First-principles data

PBEsol gives cubic B4N3P (space group P-43m, No. 215) a lowest optical-branch frequency at the BZ center (negative for an imaginary mode) of 476.1 cm^-1, a mean clamped-ion dielectric constant of 6.168, a static refractive index n(0) averaged over directions of 2.484 and a ne − no of 0.000.
vdW-DF-cx predicts that trigonal tellurium (space group P3121, No. 152) has a lowest optical-branch frequency at the BZ center (negative for an imaginary mode) of 80.30 cm^-1.